We ran Boltzmann equation in the hybrid HSE06 on Ti2V4O9 in P-3c1 (remark: without scattering by spins) and found that its κph anisotropy ratio (max/min, 300 K, HSE06-BTE) is 1.17, its smallest eigenvalue of κ_lat (HSE06, phonon BTE, T = 300 K) is 11.04 W/m·K and its κl,avg (HSE06, T = 300 K) is 12.32 W/m·K. We ran Boltzmann equation in the hybrid HSE06 on Au3HfTe4 in P-43m (remark: without scattering by electrons; metallic, and in good metals electrons carry most of the heat; the lattice part leaves out scattering by electrons, so may be too high) and found that its κph anisotropy ratio (max/min, 300 K, HSE06-BTE) is 1.00, its smallest eigenvalue of κ_lat (HSE06, phonon BTE, T = 300 K) is 1.46 W/m·K and its κl,avg (HSE06, T = 300 K) is 1.46 W/m·K.